First-principles data

| Crystal | Space group | System | Functional | Remark | Result |
|---|---|---|---|---|---|
| Co₆ZnGaGe₄ | No. 191 | - | r2SCAN | - | density of states within about 0.4 eV of the Fermi level 0.636 states/eV per atom; spin polarisation near the Fermi level -48.50 %; largest spin moment on one atom 0.818 μB |
| MoTiSiGe₃ | No. 5 | - | r2SCAN | - | density of states within about 0.4 eV of the Fermi level 0.400 states/eV per atom; highest zone-centre vibration of the computed cell 352.9 cm⁻¹ |
| NbMoS₄ | No. 6 | - | r²SCAN+D3(BJ) | - | density of states within about 0.4 eV of the Fermi level 0.483 states/eV per atom; highest zone-centre vibration of the computed cell 399.5 cm⁻¹ |
| W₄AlC | No. 97 | - | r2SCAN | - | density of states within about 0.4 eV of the Fermi level 0.552 states/eV per atom; highest zone-centre vibration of the computed cell 529.8 cm⁻¹ |
| PdRhCo₃ | No. 65 | - | HSE12 | doubtful: the cell isn't fully relaxed | density of states within about 0.4 eV of the Fermi level 0.270 states/eV per atom; spin polarisation near the Fermi level -23.29 %; largest spin moment on one atom 2.456 μB |
| Zr₄W₄Al₃Ga | No. 38 | - | r2SCAN | - | density of states within about 0.4 eV of the Fermi level 0.461 states/eV per atom |
| Ta₂Nb₂NiPd | No. 99 | - | PBEsol | - | density of states within about 0.4 eV of the Fermi level 0.796 states/eV per atom; energy of mixing from TaNbPd and TaNbNi in the P4/nmm structure 3.922 meV/atom |
| SrCaNb₂B₈ | No. 71 | - | HSEsol | - | density of states within about 0.4 eV of the Fermi level 0.238 states/eV per atom |
| TiNb₂N₃ | No. 186 | - | HSE12+SOC | - | density of states within about 0.4 eV of the Fermi level 0.416 states/eV per atom |
| Sr₂Ir | No. 225 | - | PBEsol | - | density of states within about 0.4 eV of the Fermi level 0.670 states/eV per atom |
| HfZr5Rh4Cu2 | I4mm | +1.5% biaxial strain in the (110) plane | HISS | - | density of states within about 0.4 eV of the Fermi level 0.579 states/eV per atom; energy relative to the unstrained cell 2.165 meV/atom; mean in-plane stress, positive in tension 1.376 GPa |
| Ba₄Pt₂ZnCuSb₄ | No. 44 | -2% uniaxial deformation along [001] | PBEsol | - | density of states within about 0.4 eV of the Fermi level 0.284 states/eV per atom; energy relative to the unstrained cell 3.284 meV/atom; uniaxial stress, positive in tension -1.879 GPa |